DFT results

r2SCAN+rVV10 predicts that MnRu2Se5 (#36) has a ρ_calc of 7.32 g/cm^3, an energy above the lowest-energy combination of other phases of 55 meV atom⁻¹, a cohesive energy of the solid of 4.38 eV atom⁻¹ and a density of states at the Fermi level of 0.03 per eV per atom.

DFT (r2SCAN) predicts that Sc3In2N5 (C2/m) has a ρ_calc of 6.07 g/cm^3, an energy above the lowest-energy combination of other phases of 111 meV atom⁻¹ and a cohesive energy of the solid of 5.32 eV atom⁻¹.

DFT (r2SCAN) gives TaMnB2 (#62) a ρ_calc of 10.97 g/cm^3, an energy above the lowest-energy combination of other phases of 101 meV atom⁻¹, a cohesive energy of the solid of 6.47 eV atom⁻¹ and a density of states at the Fermi level of 0.34 per eV per atom.

DFT (r2SCAN) predicts that Ni4Pd5Cu (#123) has a ρ_calc of 10.67 g/cm^3, an energy above the lowest-energy combination of other phases of 28 meV atom⁻¹, a cohesive energy of the solid of 4.31 eV atom⁻¹ and a density of states at the Fermi level of 0.70 per eV per atom.

r2SCAN+rVV10 gives CsMoO3F (P4bm) a ρ_calc of 4.94 g/cm^3, an energy above the lowest-energy combination of other phases of 5 meV atom⁻¹ and a cohesive energy of the solid of 5.17 eV atom⁻¹.

DFT (r2SCAN) predicts that Sc3AlN4 (#156) has a ρ_calc of 3.99 g/cm^3, a cohesive energy of the solid of 6.26 eV atom⁻¹ and a density of states at the Fermi level of 0.171 per eV per atom.

DFT (r2SCAN) predicts that SnGeSi2 (R32) has a ρ_calc of 4.10 g/cm^3, an energy above the lowest-energy combination of other phases of 56 meV atom⁻¹ and a cohesive energy of the solid of 4.06 eV atom⁻¹.

DFT (r2SCAN) predicts that Nb3In6Si (#8) has a ρ_calc of 7.37 g/cm^3, an energy above the lowest-energy combination of other phases of 100 meV atom⁻¹, a cohesive energy of the solid of 4.00 eV atom⁻¹ and a density of states at the Fermi level of 0.51 per eV per atom.

r2SCAN+rVV10 predicts that FeScGeSe5 (#31) has a ρ_calc of 4.84 g/cm^3, an energy above the lowest-energy combination of other phases of 63 meV atom⁻¹ and a cohesive energy of the solid of 4.12 eV atom⁻¹.

DFT (r2SCAN) predicts that GaGe3N5 (#4) has a ρ_calc of 5.37 g/cm^3 and a cohesive energy of the solid of 4.47 eV atom⁻¹.

DFT (r2SCAN) predicts that Pt2Au2IrO5 (#10) has a ρ_calc of 13.89 g/cm^3, an energy above the lowest-energy combination of other phases of 103 meV atom⁻¹, a cohesive energy of the solid of 4.43 eV atom⁻¹ and a density of states at the Fermi level of 0.33 per eV per atom.

DFT (r2SCAN) predicts that Zn3WO5 (#189) has a ρ_calc of 6.85 g/cm^3, an energy above the lowest-energy combination of other phases of 294 meV atom⁻¹, a cohesive energy of the solid of 4.46 eV atom⁻¹ and a density of states at the Fermi level of 0.11 per eV per atom.

DFT (r2SCAN) gives Mn2Ti6N9 (#162) a ρ_calc of 5.00 g/cm^3, a cohesive energy of the solid of 6.04 eV atom⁻¹ and a density of states at the Fermi level of 0.143 per eV per atom.

hybrid DFT (HSE06) predicts that Cs4Ag2TiWS8 (#5) has a ρ_calc of 3.87 g/cm^3.

r2SCAN+rVV10 predicts that Cu2HgBeO5 (#3) has a ρ_calc of 7.52 g/cm^3, an energy above the lowest-energy combination of other phases of 86 meV atom⁻¹, a cohesive energy of the solid of 4.08 eV atom⁻¹ and a density of states at the Fermi level of 0.13 per eV per atom.

r2SCAN+rVV10 predicts that Sn3NbTe5 (#1) has a ρ_calc of 6.41 g/cm^3, an energy above the lowest-energy combination of other phases of 48 meV atom⁻¹, a cohesive energy of the solid of 3.62 eV atom⁻¹ and a density of states at the Fermi level of 0.40 per eV per atom.

r2SCAN+rVV10 gives Au2ZrOSe4 (#194) a ρ_calc of 8.72 g/cm^3, an energy above the lowest-energy combination of other phases of 285 meV atom⁻¹, a cohesive energy of the solid of 4.19 eV atom⁻¹ and a density of states at the Fermi level of 0.20 per eV per atom.

DFT (r2SCAN) predicts that CsFeSe2 (#15) has a ρ_calc of 4.51 g/cm^3, an energy above the lowest-energy combination of other phases of 65 meV atom⁻¹ and a cohesive energy of the solid of 3.52 eV atom⁻¹.

DFT (PBEsol) gives rock-salt scandium monoantimonide a ρ_calc of 5.67 g/cm^3, an energy above the lowest-energy combination of other phases of -122 meV atom⁻¹ and a density of states at the Fermi level of 0.19 per eV per atom.

r2SCAN+rVV10 gives TiTaBi2 (#12) a ρ_calc of 11.95 g/cm^3, an energy above the lowest-energy combination of other phases of 44 meV atom⁻¹, a cohesive energy of the solid of 4.70 eV atom⁻¹ and a density of states at the Fermi level of 0.54 per eV per atom.

DFT (r2SCAN) gives CrFeGe (#62) (no spin) a ρ_calc of 8.57 g/cm^3, a cohesive energy of the solid of 3.67 eV atom⁻¹ and a density of states at the Fermi level of 1.24 per eV per atom.

DFT (r2SCAN) predicts that LiFe4N4 (#215) has a ρ_calc of 5.08 g/cm^3, an energy above the lowest-energy combination of other phases of 148 meV atom⁻¹, a cohesive energy of the solid of 4.47 eV atom⁻¹ and a density of states at the Fermi level of 0.57 per eV per atom.

DFT (r2SCAN) gives Ca2RuO5 (#14) a ρ_calc of 3.78 g/cm^3, an energy above the lowest-energy combination of other phases of 2 meV atom⁻¹ and a cohesive energy of the solid of 5.30 eV atom⁻¹.

DFT (r2SCAN) predicts that CuGaCl4 (#82) has a ρ_calc of 3.03 g/cm^3, an energy above the lowest-energy combination of other phases of -32 meV atom⁻¹ and a cohesive energy of the solid of 3.08 eV atom⁻¹.

DFT (r2SCAN) predicts that MnFeGe (#164) has a ρ_calc of 7.74 g/cm^3, an energy above the lowest-energy combination of other phases of 97 meV atom⁻¹, a cohesive energy of the solid of 3.98 eV atom⁻¹ and a density of states at the Fermi level of 0.57 per eV per atom.

DFT (r2SCAN) gives CoGe7 (#166) a ρ_calc of 6.04 g/cm^3, an energy above the lowest-energy combination of other phases of 71 meV atom⁻¹, a cohesive energy of the solid of 3.94 eV atom⁻¹ and a density of states at the Fermi level of 0.25 per eV per atom.

r2SCAN+U+rVV10 predicts that Cr7SbO12 (#148) has a ρ_calc of 5.18 g/cm^3.

DFT (r2SCAN) gives Fe3Se2S (#59) a ρ_calc of 4.61 g/cm^3 and a cohesive energy of the solid of 4.12 eV atom⁻¹.

DFT (r2SCAN) gives TiMo3Sn2 (P42/mmc) a ρ_calc of 9.19 g/cm^3, an energy above the lowest-energy combination of other phases of 186 meV atom⁻¹, a cohesive energy of the solid of 4.62 eV atom⁻¹ and a density of states at the Fermi level of 0.56 per eV per atom.

DFT (r2SCAN) gives Zn2SbN3 (zinc antimony nitride) (#44) a ρ_calc of 6.33 g/cm^3, an energy above the lowest-energy combination of other phases of 79 meV atom⁻¹ and a cohesive energy of the solid of 3.27 eV atom⁻¹.

r2SCAN+U predicts that FePtInO5 (#1) has a ρ_calc of 8.26 g/cm^3 and an energy above the lowest-energy combination of other phases of 81 meV atom⁻¹.

r2SCAN+rVV10 gives Mg2(SO4)S (#2) a ρ_calc of 2.68 g/cm^3, an energy above the lowest-energy combination of other phases of 88 meV atom⁻¹ and a cohesive energy of the solid of 4.66 eV atom⁻¹.